Computed values

Q: What does DFT-r2SCAN give for Cd incorporated on the Al sublattice in ordered In$_{0.25}$Al$_{0.75}$As (space group No. 215) (an ordered alloy)?
A: The no. of unpaired electrons for defect charge 0 is 1, the no. of unpaired electrons for defect charge -1 is 0.0 and the on-site magnetic moment of Cd in the 0 charge state, integrated over the PAW sphere is 0.03 μ_B.